[PBE+D3(BJ)] willemite-II Si3N4 (I-43d, #220), neutral H_i center, 28-atom cell, N-rich (remark: doubtful: it includes the strain energy of another functional's geometry): E_f = 3.15 eV
[GGA-PBEsol] GaIn3Sb4 (Amm2), neutral Ga vacancy, 32-atom cell, from the pure elements: E_f = 2.01 eV
[MACE-MPA-0 (machine-learned potential)] PdSe2 (Pbca, #61), neutral Se_Pd center, 24-atom cell, Se-rich (remark: doubtful: it includes the strain energy of another functional's geometry): E_f = 1.63 eV
[PET-MAD-S 1.6 (machine-learned potential)] TiMoSe4 (P-6m2, #187), neutral Vac_Se center (next to 3 Ti), 24-atom cell, from the pure elements (remark: doubtful: it includes the strain energy of another functional's geometry): E_f = 1.66 eV
[GGA-PBE] ordered GaSb0.25As0.75 (P-43m, #215), neutral As_Sb center, 32-atom cell, from the pure elements: E_f = -0.51 eV
[optB88-vdW] ordered W0.5Mo0.5Te2 (P-6m2, #187), neutral Vac_Te center (next to 3 Mo), 24-atom cell, from the pure elements (remark: doubtful: it includes the strain energy of another functional's geometry): E_f = 2.51 eV
[MACE-MPA-0+D3(BJ) (machine-learned potential)] InGa3S4 (P3m1), neutral S vacancy (site 3 of 4), 32-atom cell, from the pure elements: E_f = 3.14 eV
[GGA-PBEsol] ordered Ge0.25Si0.75 (Pmn21, #31), neutral Vac_Ge center, 32-atom cell, Si-rich: E_f = 3.49 eV